DFT results

At the r²SCAN level, the (102) surface of ThCr2Si2-type SrPd2Sb2 in I4/mmm shows a work function of 3.60 eV.

According to r²SCANh, MAX-phase Hf₂SnN has a net magnetic moment of 0.00 μB per atom.

At the GGA-PBEsol level, wolframite-type ZnWO₄ shows a computed least direct gap of 2.90 eV.

At the HSE level, SrW2O6 in Pnma shows a computed band gap of 0.00 eV.

According to r²SCAN, hexagonal K₆CdTe₄ in No. 186 has an electronic permittivity by r2SCAN of 3.95.

According to r²SCAN, trigonal Sc₂Rh₃In in No. 164 has a density of 8.67 g/cm³, a cohesive energy of 5.43 eV/atom and a states at Fermi level of 0.213 per eV per atom.

At the r²SCAN+rVV10 level, monoclinic Hg₂Si₂Sb₃P in No. 5 shows a shear modulus of 28 GPa and a Young's modulus of 72 GPa.

At the r²SCAN+rVV10 level, monoclinic ZnAs₂O₄ in No. 14 shows a bulk modulus of 40 GPa.